DFT results

| Crystal | Case | Theory | Remark | E<sub>a</sub> for desorption of the gaseous product (Arrhenius, 250 °C) [eV] | log10(k<sub>des</sub>/s⁻¹) of the gaseous product at 250 °C |
|---|---|---|---|---|---|
| a-SiO<sub>2</sub> with a surface OH coverage of 4.1 per nm² | reaction O-H* + LaCp3 → O-La(C5H5)2* + CpH (LaCp3 = tris(cyclopentadienyl)lanthanum), 1.45 nm² supercell, gas pressure 10 Pa | transition-state theory on HSE06-D3(BJ)//r2SCAN+rVV10 | not checked against measurements; one patch of a glass that a learned potential made; the slab has a lower form | 0.51 | 11.8 |